Computed values

At the r2SCAN meta-GGA level, a Zn atom (bonded to 4 O; 3.95 Å from the defect) at an O vacancy (charge 0; the missing O was bonded to 2 Ga and 1 Zn; nearest metals Zn at 1.4 Å, Ga at 1.6 Å, Ga at 2.6 Å, Ga at 3.2 Å and Zn at 3.5 Å) in a-InGaZnO₄ cooled at a rate of 3 × 10¹² K/s (remark: such values missed their lab check; a learned potential made the glass) shows a ⁶⁷Zn quadrupolar coupling constant C_Q of 37.9 MHz and an EFG asymmetry parameter η of 0.15.
At the HSE06 on r2SCAN geometries level, a Zn atom (bonded to 4 O; 3.17 Å from the defect) at an O vacancy holding one H (charge -1; as H on metal; the missing O was bonded to 4 Zn; nearest metals Zn at 1.1 Å, Zn at 1.6 Å, Zn at 2.2 Å, Zn at 3.2 Å and Zn at 3.3 Å) in amorphous In-Ga-Zn oxide (In:Ga:Zn = 1:1:4) (remark: such values missed their lab check; a learned potential made the glass; metals trap two of the electrons, and in HSE06 such forms are almost never as stable as charge +1; includes a lasting rearrangement of the glass) shows a ⁶⁷Zn quadrupolar coupling constant C_Q of 36.1 MHz.
According to r2SCAN with semicore states, a Zn atom (bonded to 4 O at 1.92 to 2.06 Å) in amorphous indium gallium zinc oxide with an atomic ratio of In:Ga:Zn = 1:1:2 (pristine, quenched model 5) (remark: such values missed their lab check; a learned potential made the glass) has a ⁶⁷Zn quadrupolar coupling constant C_Q of 30.1 MHz.